DFT results

Compound; Symmetry; System; Method; Result
chalcopyrite CuGaS2; I-42d; carriers: both; PBEsol, with HSE06's band energies; "share of electron resistivity from LA and TA phonon scattering (nearest 5%) 0.00 %; DOS effective mass m*d of electrons with HSE06 band energies 0.20 m_0; μh (best axis, full matrix elements) 140 cm² V⁻¹ s⁻¹; μp in the basal plane of a uniaxial (tetragonal, trigonal or hexagonal) crystal 84 cm² V⁻¹ s⁻¹; hole mobility μh along the tetragonal, trigonal or hexagonal c axis 140 cm² V⁻¹ s⁻¹; μ(m*_DOS/m0)^(3/2) for holes 79 cm² V⁻¹ s⁻¹"
BaSrZn4P4; No. 164; carriers: electrons; PBEsol, with HSE06's band energies; "share of electron resistivity from LA and TA phonon scattering (nearest 5%) 5 %; DOS effective mass m*d of electrons with HSE06 band energies 1.48 m_0"
AgBS2; No. 122; carriers: both; PBEsol, with HSE06's band energies; "share of electron resistivity from LA and TA phonon scattering (nearest 5%) 20 %; DOS effective mass m*d of electrons with HSE06 band energies 0.36 m_0; μh (best axis, full matrix elements) 41 cm² V⁻¹ s⁻¹; μp in the basal plane of a uniaxial (tetragonal, trigonal or hexagonal) crystal 41 cm² V⁻¹ s⁻¹; hole mobility μh along the tetragonal, trigonal or hexagonal c axis 27 cm² V⁻¹ s⁻¹; μ(m*_DOS/m0)^(3/2) for holes 220 cm² V⁻¹ s⁻¹"
CdInAlTe4; No. 82; -; PBEsol, with HSE06's band energies; "share of electron resistivity from LA and TA phonon scattering (nearest 5%) 5 %; τm (electrons) 28 fs; electron mobility along the highest-mobility axis (full matrix elements) 140 cm² V⁻¹ s⁻¹; magnitude of the Seebeck coefficient at an electron concentration of 10¹⁸ cm⁻³ in that model 390 μV/K; DOS effective mass m*d of electrons with HSE06 band energies 0.64 m_0; basal-plane electron mobility (tetragonal, trigonal or hexagonal crystal) 130 cm² V⁻¹ s⁻¹"
InSbSe3; No. 62; -; PBEsol, with HSE06's band energies; "share of electron resistivity from LA and TA phonon scattering (nearest 5%) 5 %; τm (electrons) 20 fs; electron mobility along the highest-mobility axis (full matrix elements) 180 cm² V⁻¹ s⁻¹; magnitude of the Seebeck coefficient at an electron concentration of 10¹⁸ cm⁻³ in that model 430 μV/K; DOS effective mass m*d of electrons with HSE06 band energies 0.74 m_0; electron mobility weighted by the density-of-states effective mass to the power 3/2 62 cm² V⁻¹ s⁻¹"
WMoSe4; No. 187; carriers: electrons; PBEsol, with HSE06's band energies; "share of electron resistivity from LA and TA phonon scattering (nearest 5%) 30 %; DOS effective mass m*d of electrons with HSE06 band energies 1.38 m_0"
InAlO3; No. 161; carriers: electrons; PBEsol, with HSE06's band energies; "share of electron resistivity from LA and TA phonon scattering (nearest 5%) 15 %; DOS effective mass m*d of electrons with HSE06 band energies 0.32 m_0"
Al4C3; No. 164; carriers: electrons; PBEsol, with HSE06's band energies; "share of electron resistivity from LA and TA phonon scattering (nearest 5%) 5 %; DOS effective mass m*d of electrons with HSE06 band energies 0.58 m_0"
WSe2; No. 187; carriers: electrons; PBEsol, with HSE06's band energies; "share of electron resistivity from LA and TA phonon scattering (nearest 5%) 35 %; DOS effective mass m*d of electrons with HSE06 band energies 0.90 m_0"
AgZn2InSe4; No. 121; carriers: electrons; PBEsol, with HSE06's band energies; "share of electron resistivity from LA and TA phonon scattering (nearest 5%) 0.00 %; DOS effective mass m*d of electrons with HSE06 band energies 0.12 m_0"
beta-AgI; -; -; PBEsol, with HSE06's band energies; "share of electron resistivity from LA and TA phonon scattering (nearest 5%) 0.00 %; τm (electrons) 27 fs; electron mobility along the highest-mobility axis (full matrix elements) 230 cm² V⁻¹ s⁻¹; magnitude of the Seebeck coefficient at an electron concentration of 10¹⁸ cm⁻³ in that model 310 μV/K; DOS effective mass m*d of electrons with HSE06 band energies 0.21 m_0; percentage of hole resistivity due to acoustic phonon scattering (rounded to the nearest 5%) 5 %"
Ag2BeGeSe4; No. 82; carriers: electrons; PBEsol, with HSE06's band energies; "share of electron resistivity from LA and TA phonon scattering (nearest 5%) 5 %; DOS effective mass m*d of electrons with HSE06 band energies 0.16 m_0"